Calculated properties

According to PET-OMat-S (machine-learned potential), Hf4Ti2SiGe3 (Amm2) has a speed of sound (shear waves, polycrystal) of 2.823 km/s and a Debye temperature ΘD from the average sound velocity of 357.2 K.

At the MACE-MPA-0 (machine-learned potential) level, Co2Pt2Cu5 (Imm2) shows a speed of sound (shear waves, polycrystal) of 2.233 km/s and a Debye temperature ΘD from the average sound velocity of 319.6 K.

At the DFT-r2SCAN level, Be2Ge2PSb2As (P1) shows a speed of sound (shear waves, polycrystal) of 3.229 km/s and a Debye temperature ΘD from the average sound velocity of 380.2 K.

According to PET-OMat-S (machine-learned potential), Hf4TeSe3 (C2) has a speed of sound (shear waves, polycrystal) of 2.516 km/s and a Debye temperature ΘD from the average sound velocity of 304.1 K.